Simulation summary

With r2SCAN+D3(BJ)-ATM, we obtain for cubic Ca$_{6}$ZrSe$_{8}$ [Fm$\bar{3}$m, #225] (under biaxial strain of +2.4% in the (111) plane) a calculated band gap of 1.95 eV.
Calculations on orthorhombic TiGeTe$_{4}$ [P2$_{1}$2$_{1}$2, #18] with N12 yield a calculated band gap of 0.00 eV.
Calculations on cubic AgGeSb [F$\bar{4}$3m, #216] (keeping the AgSnSb lattice) with HSE06 yield a calculated band gap of 0.00 eV.
With PBEsol, we obtain for cubic TiPtSi [F$\bar{4}$3m, #216] (P = 4 GPa) a calculated band gap of 0.91 eV.
With GW (G0W0@HSE06), we obtain for tetragonal BiAlO$_{3}$ [P4mm, #99] a calculated band gap of 3.22 eV.
With ωB97X, we obtain for tetragonal K$_{2}$TlTaSe$_{4}$ [I$\bar{4}$2m, #121] (under biaxial strain of -3.6% in the (001) plane) a calculated band gap of 7.30 eV.
With PBEsol, we obtain for monoclinic sodium carbodiimide [C2/m, #12] a calculated band gap of 3.12 eV.
Calculations on monoclinic YAuS$_{2}$ [P2/m, #10] with r2SCAN yield a calculated band gap of 1.20 eV.
With r2SCAN+rVV10, we obtain for tetragonal TiW$_{3}$ [P4/mmm, #123] a calculated band gap of 0.00 eV.
With HSE06, we obtain for B-tantalum(V) oxide a calculated band gap of 4.73 eV. In experiments on Ta2O5 (phase not stated), the band gap is 4.0 eV (n-type).
Calculations on tetragonal TiZnAl$_{2}$ [I4/mmm, #139] with PBEsol+SOC yield a calculated band gap of 0.00 eV.
Calculations on tetragonal Sc$_{3}$Pd$_{2}$Ag [P4/mmm, #123] with HSE03 yield a calculated band gap of 0.00 eV.
With HSE06@PBE, we obtain for trigonal GaAlN$_{2}$ [P3m1, #156] (P = 3 GPa) a calculated band gap of 4.35 eV.
Calculations on monoclinic CuAg$_{2}$C$_{3}$N$_{3}$Se$_{3}$ [Cm, #8] with LDA yield a calculated band gap of 1.57 eV.
With LDA, we obtain for KClF2 [C2/m] a calculated band gap of 3.18 eV.
Calculations on rhombohedral Ir$_{4}$Bi$_{4}$Se$_{3}$S [R3, #146] with HSE06 yield a calculated band gap of 1.22 eV.